Computed values

When Al-site P (P_Al) in B3 AlSb (neutral charge state) is calculated with PBEsol (partly with r²SCAN force constants) + T-matrix and Boltzmann transport (remark: the same calculation in r2SCAN missed its lab check; from a small supercell, whose images affect the defect strongly), the lattice thermal conductivity at 300 K for a defect concentration of 1 × 10¹⁷ cm⁻³ is 40.5 W/(m·K), the lattice thermal conductivity κ_L (300 K, 1e18 defects/cm³) is 38.3 W/(m·K), the lattice thermal conductivity at 300 K for a defect concentration of 1 × 10¹⁹ cm⁻³ is 29.3 W/(m·K), the phonon thermal conductivity at 300 K and a defect density of 1 × 10²⁰ cm⁻³ is 15.1 W/(m·K) and the lattice thermal conductivity κ_L (300 K, 1e21 defects/cm³) is 4.87 W/(m·K).

When O-site C (C_O) in α-Al2O3 (q = -2, without phonon-carrier scattering, orientational average) is calculated with HSE06 (partly with r²SCAN force constants) + T-matrix and Boltzmann transport (remark: the same calculation in r2SCAN missed its lab check on dopants that give free carriers; the defect's scattering is probably a little low; the change in the bonds probably reaches beyond the atoms calculated), the lattice thermal conductivity at 300 K for a defect concentration of 1 × 10¹⁷ cm⁻³ is 37.3 W/(m·K), the lattice thermal conductivity κ_L (300 K, 1e18 defects/cm³) is 37.3 W/(m·K), the lattice thermal conductivity at 300 K for a defect concentration of 1 × 10¹⁹ cm⁻³ is 36.7 W/(m·K), the phonon thermal conductivity at 300 K and a defect density of 1 × 10²⁰ cm⁻³ is 32.3 W/(m·K) and the lattice thermal conductivity κ_L (300 K, 1e21 defects/cm³) is 20.4 W/(m·K).

We ran HSE06 (partly with r²SCAN force constants) + T-matrix and Boltzmann transport on W on Al's site in zinc-blende AlAs [F-43m] (charge +1, 2 unpaired electrons, no free-carrier scattering, 1e20 defects/cm³) (remark: the same calculation in r2SCAN missed its lab check on dopants that give free carriers; leaves out scattering by the defect's spin or reorientation) and found that its lattice thermal conductivity κ_L at 300 K in the mass-only approximation for defect scattering is 32.5 W/(m·K).

We ran r²SCAN + T-matrix and Boltzmann transport on a H substitutional (H_Si) in diamond cubic Si (defect charge +1, off-center H resembling an interstitial next to a vacancy, scattering by free carriers excluded, 1e20 defects per cm³) (remark: this method missed its lab check on dopants that give free carriers; rough, as an atom is too loosely held to be harmonic) and found that its lattice thermal conductivity κ_L at 300 K in the mass-only approximation for defect scattering is 131 W/(m·K) and its κ_lat at 300 K with the defect modeled as a pure force-constant perturbation is 47.4 W/(m·K).

We ran PBEsol (partly with r²SCAN force constants) + T-matrix and Boltzmann transport on Al-site Ru (Ru_Al) in wurtzite AlN [No. 186] (q = +1, defect density 1×10²⁰ cm⁻³, without phonon-carrier scattering, orientational average) (remark: the same calculation in r2SCAN missed its lab check on dopants that give free carriers; from a small supercell, whose images affect the defect strongly) and found that its lattice thermal conductivity κ_L at 300 K in the mass-only approximation for defect scattering is 140 W/(m·K).

We ran HSE06 (partly with r²SCAN force constants) + T-matrix and Boltzmann transport on a La substitutional (La_C) in C [No. 227] (charge state -1, free-carrier scattering neglected, defect concentration 1 × 10²⁰ cm⁻³) (remark: the same calculation in r2SCAN missed its lab check on dopants that give free carriers; from a small supercell, whose images affect the defect strongly) and found that its lattice contribution to thermal conductivity at 300 K including boundary scattering with L_b = 20 nm is 60.2 W/(m·K), its lattice contribution to thermal conductivity at 300 K including boundary scattering with L_b = 100 nm is 154 W/(m·K) and its lattice contribution to thermal conductivity at 300 K including boundary scattering with L_b = 1000 nm is 273 W/(m·K).

We ran PBEsol (partly with r²SCAN force constants) + T-matrix and Boltzmann transport on the B vacancy in zincblende BAs (charge state -3, free-carrier scattering neglected, defect concentration 1 × 10²⁰ cm⁻³) (remark: the same calculation in r2SCAN missed its lab check on dopants that give free carriers; from a small supercell, whose images affect the defect strongly; a lower structure may have been missed; this charge state may not be the stable one) and found that its lattice contribution to thermal conductivity at 300 K including boundary scattering with L_b = 20 nm is 15.6 W/(m·K), its lattice contribution to thermal conductivity at 300 K including boundary scattering with L_b = 100 nm is 34.0 W/(m·K) and its lattice contribution to thermal conductivity at 300 K including boundary scattering with L_b = 1000 nm is 57.7 W/(m·K).

We ran HSE06 (partly with r²SCAN force constants) + T-matrix and Boltzmann transport on Si-site Ru (Ru_Si) in zincblende GeSi [No. 216] (ordered host, 1×10²⁰ defects per cm³ in charge state 0) (remark: the same calculation in r2SCAN missed its lab check; from a small supercell, whose images affect the defect strongly; the real, disordered material conducts heat much less well) and found that its lattice thermal conductivity κ_L at 300 K in the mass-only approximation for defect scattering is 70.2 W/(m·K) and its κ_lat at 300 K with the defect modeled as a pure force-constant perturbation is 88.4 W/(m·K).

We ran PBEsol (partly with r²SCAN force constants) + T-matrix and Boltzmann transport on F on C's site in 4H-SiC [P63mc] (4H polytype, hexagonal (h) C site, neutral, 1 unpaired electron, F relaxed off the site, averaged over directions) (remark: the same calculation in r2SCAN missed its lab check; leaves out scattering by the defect's spin or reorientation; may not be converged in the phonon mesh; rough, as it's largely extrapolated to long waves; from a small supercell, whose images affect the defect strongly; rough, as an atom is too loosely held to be harmonic) and found that its lattice thermal conductivity κ_L (300 K, 1e21 defects/cm³) is 43.6 W/(m·K).

We ran HSE06 (partly with r²SCAN force constants) + T-matrix and Boltzmann transport on P-site As (As_P) in cubic AlP (neutral charge state) (remark: the same calculation in r2SCAN missed its lab check) and found that its lattice thermal conductivity at 300 K for a defect concentration of 1 × 10¹⁷ cm⁻³ is 105 W/(m·K), its lattice thermal conductivity κ_L (300 K, 1e18 defects/cm³) is 104 W/(m·K), its lattice thermal conductivity at 300 K for a defect concentration of 1 × 10¹⁹ cm⁻³ is 95.8 W/(m·K), its phonon thermal conductivity at 300 K and a defect density of 1 × 10²⁰ cm⁻³ is 62.7 W/(m·K) and its lattice thermal conductivity κ_L (300 K, 1e21 defects/cm³) is 25.3 W/(m·K).

We ran PBEsol (partly with r²SCAN force constants) + T-matrix and Boltzmann transport on Zn-site Pt (Pt_Zn) in ZnInGaO4 [No. 160] (ordered structure, charge state +2, 2 unpaired electrons, phonon-carrier scattering neglected, directionally averaged) (remark: the same calculation in r2SCAN missed its lab check on dopants that give free carriers; the defect's scattering is probably a little low; leaves out scattering by the defect's spin or reorientation; the real, disordered material conducts heat much less well) and found that its lattice thermal conductivity at 300 K for a defect concentration of 1 × 10¹⁷ cm⁻³ is 23.2 W/(m·K), its lattice thermal conductivity κ_L (300 K, 1e18 defects/cm³) is 22.8 W/(m·K), its lattice thermal conductivity at 300 K for a defect concentration of 1 × 10¹⁹ cm⁻³ is 20.7 W/(m·K), its phonon thermal conductivity at 300 K and a defect density of 1 × 10²⁰ cm⁻³ is 14.2 W/(m·K) and its lattice thermal conductivity κ_L (300 K, 1e21 defects/cm³) is 6.13 W/(m·K).

We ran PBEsol (partly with r²SCAN force constants) + T-matrix and Boltzmann transport on O-site H (H_O) in monoclinic HfO2 (H displaced from the 3-coordinated O site on relaxation, 1×10²⁰ defects per cm³ of charge -1, orientation average, excluding phonon scattering by free carriers) (remark: the same calculation in r2SCAN missed its lab check on dopants that give free carriers; the defect's scattering is probably a little low; the change in the bonds probably reaches beyond the atoms calculated; the host's anharmonic force constants fit less well than usual; rough, as an atom is too loosely held to be harmonic) and found that its lattice contribution to thermal conductivity at 300 K including boundary scattering with L_b = 20 nm is 4.56 W/(m·K), its lattice contribution to thermal conductivity at 300 K including boundary scattering with L_b = 100 nm is 6.61 W/(m·K) and its lattice contribution to thermal conductivity at 300 K including boundary scattering with L_b = 1000 nm is 8.97 W/(m·K).

We ran HSE06 (partly with r²SCAN force constants) + T-matrix and Boltzmann transport on B-site W (W_B) in c-BN (charge 0, 1 unpaired e⁻, defect conc. 1E20/cm³) (remark: the same calculation in r2SCAN missed its lab check; leaves out scattering by the defect's spin or reorientation; from a small supercell, whose images affect the defect strongly; the force constants are rough) and found that its lattice thermal conductivity κ_L at 300 K in the mass-only approximation for defect scattering is 333 W/(m·K) and its κ_lat at 300 K with the defect modeled as a pure force-constant perturbation is 329 W/(m·K).

When N-site P (P_N) in beta-Si3N4 (6h N site, charge +1, 1 unpaired electron, no free-carrier scattering, 1e20 defects/cm³, averaged over directions) is calculated with r²SCAN + T-matrix and Boltzmann transport (remark: this method missed its lab check on dopants that give free carriers; the defect's scattering is probably a little low; leaves out scattering by the defect's spin or reorientation; this method makes the pure crystal's conductivity far too high), the κ_lat at 300 K with the defect modeled as a pure force-constant perturbation is 87.4 W/(m·K).

When In-site Ga (Ga_In) in zincblende InAs (charge state 0, 1×10²⁰ defects per cm³) is calculated with HSE06 (partly with r²SCAN force constants) + T-matrix and Boltzmann transport (remark: the same calculation in r2SCAN missed its lab check), the lattice contribution to thermal conductivity at 300 K including boundary scattering with L_b = 20 nm is 3.18 W/(m·K), the lattice contribution to thermal conductivity at 300 K including boundary scattering with L_b = 100 nm is 7.05 W/(m·K) and the lattice contribution to thermal conductivity at 300 K including boundary scattering with L_b = 1000 nm is 14.8 W/(m·K).

When N-site S (S_N) in wurtzite GaN (q = +1, defect density 1×10²⁰ cm⁻³, without phonon-carrier scattering, orientational average) is calculated with r²SCAN + T-matrix and Boltzmann transport (remark: this method missed its lab check on dopants that give free carriers), the lattice thermal conductivity κ_L at 300 K in the mass-only approximation for defect scattering is 231 W/(m·K).